DFT results

Task: estimate the HSE06 ΔSCF on r2SCAN geometries result for an In atom (neighbours O at 2.18, 2.21, 2.23, 2.29 and 2.43 Å; H at 1.72 Å; nearest metal Ga at 3.04 Å; 1.72 Å from the defect) at interstitial H (charge -1; as H on metal; nearest metals In at 1.7 Å, In at 3.0 Å, Ga at 3.1 Å, Ga at 3.3 Å and Ga at 3.6 Å) in amorphous In-Ga-Zn oxide (In:Ga:Zn = 2:3:1) (remark: not checked against measurements; a learned potential made the glass; usually not the lowest form at this charge; without the cell's charged background, about 0.2 eV higher per unit of positive charge).
Answer: In 3d XPS binding energy shift vs. the mean over In atoms in the defect-free film -0.26 eV

Task: estimate the LAK ΔSCF on r2SCAN geometries result for the metal atom (of those within 4 Å) whose 1s level changes most at interstitial H (charge +1) in low-density amorphous InGaZnO$_4$ (5.24 g/cm³) (remark: not checked against measurements; a learned potential made the glass; without the cell's charged background, about 0.2 eV higher per unit of positive charge; most sites include a lasting rearrangement of the glass).
Answer: ΔE$_B$(In 3d) relative to the In average in the defect-free film (mean of 7 sites where the atom is In) 0.23 eV, In 3d BE shift vs. the defect-free film's In mean (lowest of 7 In sites) -0.09 eV and In 3d BE shift vs. the defect-free film's In mean (highest of 7 sites occupied by In) 0.67 eV

Q: What does HSE06 ΔSCF on r2SCAN geometries give for an In atom (with a share of the trapped electrons; neighbours O at 2.15, 2.16, 2.17 and 2.39 Å; nearest metal In at 2.96 Å; 2.18 Å from the defect) at an O vacancy holding one H (charge -1; as H on metal; the missing O was bonded to 3 In; nearest metals In at 1.8 Å, In at 2.2 Å, In at 2.2 Å, In at 2.9 Å and In at 3.6 Å) in In-Ga-Zn oxide (amorphous, 10:1:1 metal atomic ratio) (remark: not checked against measurements; a learned potential made the glass; it may ionize in a larger cell; metals trap two of the electrons, and in HSE06 such forms are almost never as stable as charge +1; without the cell's charged background, about 0.2 eV higher per unit of positive charge)?
A: The In 3d XPS binding energy shift vs. the mean over In atoms in the defect-free film is -0.62 eV.

Task: estimate the HSE06 ΔSCF on r2SCAN geometries result for an In atom (with a share of the trapped electrons; neighbours O at 2.06, 2.20, 2.25 and 2.38 Å; nearest metal In at 2.92 Å; 1.62 Å from the defect) at an O vacancy with one H 4.1 Å away (charge -1; as H on metal; the missing O was bonded to 3 In and 1 Ga; the metals nearest to the vacant site are In at 1.6 Å, In at 1.7 Å, In at 2.5 Å, In at 3.3 Å and In at 3.4 Å) in In-Ga-Zn oxide (amorphous, 4:1:1 metal atomic ratio) (remark: not checked against measurements; a learned potential made the glass; it may ionize in a larger cell; metals trap two of the electrons, and in HSE06 such forms are almost never as stable as charge +1; without the cell's charged background, about 0.2 eV higher per unit of positive charge).
Answer: In 3d XPS binding energy shift vs. the mean over In atoms in the defect-free film -0.84 eV

Q: What does HSE06 ΔSCF on r2SCAN geometries give for an In atom (with a share of the trapped electrons; neighbours O at 2.19, 2.23, 2.28, 2.35 and 2.39 Å; nearest metal Zn at 2.67 Å; 1.93 Å from the defect) at an O vacancy holding one H (charge -1; as H on metal; the missing O was bonded to 2 In and 2 Zn; nearest metals Zn at 1.9 Å, In at 1.9 Å, Zn at 2.1 Å, In at 2.4 Å and Zn at 2.7 Å) in a-In-Zn-O (cation ratio In:Zn = 1:3) (remark: not checked against measurements; a learned potential made the glass; it may ionize in a larger cell; metals trap two of the electrons, and in HSE06 such forms are almost never as stable as charge +1; without the cell's charged background, about 0.2 eV higher per unit of positive charge)?
A: The In 3d XPS binding energy shift vs. the mean over In atoms in the defect-free film is -0.50 eV.

Task: estimate the LAK ΔSCF on r2SCAN geometries result for an In atom (neighbours O at 2.11, 2.14, 2.18, 2.18, 2.43 and 2.58 Å; nearest metal Zn at 3.20 Å; 2.19 Å from the defect) at an O vacancy (charge +2; the missing O was bonded to 3 In and 1 Zn; nearest metals In at 2.2 Å, Zn at 2.4 Å, In at 2.4 Å, In at 2.5 Å and Zn at 2.8 Å) in In-Ga-Zn oxide (amorphous, 2:1:3 metal atomic ratio) (remark: not checked against measurements; a learned potential made the glass; without the cell's charged background, about 0.2 eV higher per unit of positive charge).
Answer: In 3d XPS binding energy shift vs. the mean over In atoms in the defect-free film 0.64 eV

Q: What does LAK ΔSCF on r2SCAN geometries give for an In atom (with a share of the trapped electrons; neighbours O at 2.17, 2.23, 2.32 and 2.55 Å; nearest metal In at 2.86 Å; 4.03 Å from the defect) at an O vacancy holding one H (charge -1; as H on metal; the missing O was bonded to 3 Ga; nearest metals Ga at 1.9 Å, Ga at 2.1 Å, Ga at 2.4 Å, Ga at 2.7 Å and Ga at 3.4 Å) in a-In-Ga-O (cation ratio In:Ga = 1:2) (remark: not checked against measurements; a learned potential made the glass; it may ionize in a larger cell; metals trap two of the electrons, and in HSE06 such forms are almost never as stable as charge +1; without the cell's charged background, about 0.2 eV higher per unit of positive charge)?
A: The In 3d XPS binding energy shift vs. the mean over In atoms in the defect-free film is -0.51 eV.

Q: What does HSE06 ΔSCF on r2SCAN geometries give for an In atom (neighbours O at 2.06, 2.06, 2.11, 2.22 and 2.25 Å; nearest metal Zn at 3.11 Å; 2.53 Å from the defect) at interstitial H (charge +1; as a hydroxyl; nearest metals Zn at 2.5 Å, In at 2.5 Å, In at 2.8 Å, In at 2.9 Å and Ga at 2.9 Å) in In-Ga-Zn oxide (amorphous, 3:1:2 metal atomic ratio) (remark: not checked against measurements; a learned potential made the glass; without the cell's charged background, about 0.2 eV higher per unit of positive charge)?
A: The In 3d XPS binding energy shift vs. the mean over In atoms in the defect-free film is 0.63 eV.